When an In atom (bonded to 6 O; 3.74 Å from the defect) at an O vacancy holding two H (charge 0; as two H on metals; the missing O was bonded to 1 In and 2 Ga; nearest metals Ga at 1.9 Å, Ga at 2.0 Å, In at 2.2 Å, In at 3.2 Å and Ga at 3.2 Å) in In-Ga-O in the amorphous phase (In:Ga at. ratio 1:1) is calculated with DFT (r2SCAN) (remark: not checked against measurements; a learned potential made the glass; with the core hole its sign may differ), the initial-state In 1s binding-energy shift (relative to its element's mean in the defect-free film) is 0.17 eV and the initial-state In 1s binding-energy shift (relative to the same atom without the defect) is -0.09 eV. We ran DFT (r2SCAN) on an In atom (with a share of the trapped electrons; neighbours O at 2.14, 2.15 and 2.24 Å; nearest metal Zn at 2.52 Å; 1.83 Å from the defect) at an O vacancy holding one H (charge -1; as H on metal; the missing O was bonded to 1 In, 1 Ga and 1 Zn; nearest metals Zn at 1.8 Å, In at 1.8 Å, In at 2.8 Å, In at 2.9 Å and Ga at 3.1 Å) in a-InGaZnO (In:Ga:Zn = 4:2:3) (remark: not checked against measurements; a learned potential made the glass; metals trap two of the electrons, and in HSE06 such forms are almost never as stable as charge +1; without the cell's charged background, about 0.2 eV higher per unit of positive charge; with the core hole its sign may differ) and found that its initial-state In 1s binding-energy shift (relative to its element's mean in the defect-free film) is -0.05 eV and its initial-state In 1s binding-energy shift (relative to the same atom without the defect) is 0.19 eV. We ran DFT (r2SCAN) on an In atom (bonded to 6 O; 2.78 Å from the defect) at interstitial H (charge +1; as a hydroxyl; nearest metals Zn at 2.2 Å, In at 2.6 Å, Ga at 2.7 Å, In at 2.8 Å and Ga at 2.9 Å) in non-crystalline InGaZnO4 (remark: not checked against measurements; a learned potential made the glass; without the cell's charged background, about 0.2 eV higher per unit of positive charge; with the core hole its sign may differ) and found that its initial-state In 1s binding-energy shift (relative to its element's mean in the defect-free film) is -0.09 eV and its initial-state In 1s binding-energy shift (relative to the same atom without the defect) is 0.12 eV. When an In atom (bonded to 5 O; to 6 O without the defect; 2.42 Å from the defect) at an O vacancy (charge +2; the missing O was bonded to 3 In and 1 Zn; nearest metals In at 2.2 Å, In at 2.2 Å, In at 2.4 Å, Zn at 2.9 Å and In at 3.6 Å) in a-InGaZnO (In:Ga:Zn = 2:1:1) is calculated with DFT (r2SCAN) (remark: not checked against measurements; a learned potential made the glass; includes a lasting rearrangement of the glass; without the cell's charged background, about 0.2 eV higher per unit of positive charge; with the core hole its sign may differ), the initial-state In 1s binding-energy shift (relative to its element's mean in the defect-free film) is 0.59 eV and the initial-state In 1s binding-energy shift (relative to the same atom without the defect) is 0.45 eV. We ran DFT (r2SCAN) on an In atom (with a share of the trapped electrons; neighbours O at 2.15, 2.19, 2.27 and 2.31 Å; nearest metal In at 2.78 Å; 1.77 Å from the defect) at an O vacancy holding one H (charge -1; as H on metal; the missing O was bonded to 3 In; nearest metals In at 1.8 Å, In at 2.0 Å, In at 2.5 Å, Zn at 2.6 Å and In at 3.6 Å) in amorphous In-Ga-Zn oxide (In:Ga:Zn = 3:1:1) (remark: not checked against measurements; a learned potential made the glass; metals trap two of the electrons, and in HSE06 such forms are almost never as stable as charge +1; without the cell's charged background, about 0.2 eV higher per unit of positive charge; with the core hole its sign may differ) and found that its initial-state In 1s binding-energy shift (relative to its element's mean in the defect-free film) is 0.32 eV and its initial-state In 1s binding-energy shift (relative to the same atom without the defect) is 0.21 eV. We ran DFT (r2SCAN) on an In atom (bonded to 5 O; to 6 O without the defect; 3.75 Å from the defect) at an O vacancy holding two H (charge 0; as two H on metals; the missing O was bonded to 2 In, 1 Ga and 1 Zn; nearest metals Zn at 1.9 Å, In at 2.2 Å, Ga at 2.3 Å, In at 2.6 Å and Zn at 3.1 Å) in a-InGaZnO (In:Ga:Zn = 2:1:2) (remark: not checked against measurements; a learned potential made the glass; includes a lasting rearrangement of the glass; with the core hole its sign may differ) and found that its initial-state In 1s binding-energy shift (relative to its element's mean in the defect-free film) is 0.71 eV and its initial-state In 1s binding-energy shift (relative to the same atom without the defect) is 0.20 eV. We ran DFT (r2SCAN) on an In atom (bonded to 6 O; 3.62 Å from the defect) at interstitial H (charge +1; as a hydroxyl; nearest metals In at 2.6 Å, In at 2.6 Å, In at 2.6 Å, In at 3.1 Å and In at 3.5 Å) in non-crystalline In2O3 (remark: not checked against measurements; a learned potential made the glass; without the cell's charged background, about 0.2 eV higher per unit of positive charge; with the core hole its sign may differ) and found that its initial-state In 1s binding-energy shift (relative to its element's mean in the defect-free film) is -0.06 eV and its initial-state In 1s binding-energy shift (relative to the same atom without the defect) is 0.01 eV. We ran DFT (r2SCAN) on an In atom (bonded to 5 O; 3.74 Å from the defect) at an O vacancy (charge 0; the missing O was bonded to 2 In and 1 Ga; nearest metals Ga at 1.6 Å, In at 2.2 Å, In at 2.6 Å, Ga at 3.0 Å and In at 3.6 Å) in In-Ga-O in the amorphous phase (In:Ga at. ratio 3:1) (remark: not checked against measurements; a learned potential made the glass; with the core hole its sign may differ) and found that its initial-state In 1s binding-energy shift (relative to its element's mean in the defect-free film) is -0.12 eV and its initial-state In 1s binding-energy shift (relative to the same atom without the defect) is -0.10 eV. We ran DFT (r2SCAN) on an In atom (bonded to 5 O and 1 H; to 6 O without the defect; 1.97 Å from the defect) at interstitial H (charge -1; as H on metal; nearest metals Zn at 1.7 Å, In at 2.0 Å, In at 3.0 Å, Zn at 3.1 Å and In at 3.5 Å) in a-InGaZnO (In:Ga:Zn = 5:1:3) (remark: not checked against measurements; a learned potential made the glass; usually not the lowest form at this charge; without the cell's charged background, about 0.2 eV higher per unit of positive charge; with the core hole its sign may differ) and found that its initial-state In 1s binding-energy shift (relative to its element's mean in the defect-free film) is 0.08 eV and its initial-state In 1s binding-energy shift (relative to the same atom without the defect) is 0.10 eV. We ran DFT (r2SCAN) on an In atom (bonded to 6 O; 2.47 Å from the defect) at interstitial H (charge -1; as a hydroxyl; nearest metals In at 2.5 Å, Ga at 2.5 Å, In at 2.6 Å, In at 2.6 Å and In at 2.9 Å) in In-Ga-O in the amorphous phase (In:Ga at. ratio 2:1) (remark: not checked against measurements; a learned potential made the glass; it may ionize in a larger cell; metals trap two of the electrons, and in HSE06 such forms are almost never as stable as charge +1; includes a lasting rearrangement of the glass; without the cell's charged background, about 0.2 eV higher per unit of positive charge; with the core hole its sign may differ) and found that its initial-state In 1s binding-energy shift (relative to its element's mean in the defect-free film) is 0.03 eV and its initial-state In 1s binding-energy shift (relative to the same atom without the defect) is -0.11 eV. We ran DFT (r2SCAN) on an In atom (bonded to 5 O; to 6 O without the defect; 2.67 Å from the defect) at an O vacancy holding one H (charge -1; as H on metal; the missing O was bonded to 2 In, 1 Ga and 1 Zn; nearest metals Zn at 1.8 Å, In at 1.8 Å, Zn at 2.5 Å, In at 2.7 Å and In at 3.5 Å) in a-InGaZnO (In:Ga:Zn = 4:1:1) (remark: not checked against measurements; a learned potential made the glass; it may ionize in a larger cell; metals trap two of the electrons, and in HSE06 such forms are almost never as stable as charge +1; without the cell's charged background, about 0.2 eV higher per unit of positive charge; with the core hole its sign may differ) and found that its initial-state In 1s binding-energy shift (relative to its element's mean in the defect-free film) is -0.01 eV and its initial-state In 1s binding-energy shift (relative to the same atom without the defect) is -0.15 eV. We ran DFT (r2SCAN) on an In atom (neighbours O at 2.11, 2.23, 2.24, 2.25 and 2.62 Å; H at 1.73 Å; nearest metal Ga at 3.12 Å; 1.73 Å from the defect) at interstitial H (charge -1; as H on metal; nearest metals In at 1.7 Å, Ga at 2.6 Å, Zn at 2.7 Å, Ga at 2.8 Å and Zn at 3.1 Å) in a-InGaZnO (In:Ga:Zn = 2:1:3) (remark: not checked against measurements; a learned potential made the glass; usually not the lowest form at this charge; includes a lasting rearrangement of the glass; without the cell's charged background, about 0.2 eV higher per unit of positive charge; with the core hole its sign may differ) and found that its initial-state In 1s binding-energy shift (relative to its element's mean in the defect-free film) is 0.06 eV and its initial-state In 1s binding-energy shift (relative to the same atom without the defect) is -0.25 eV.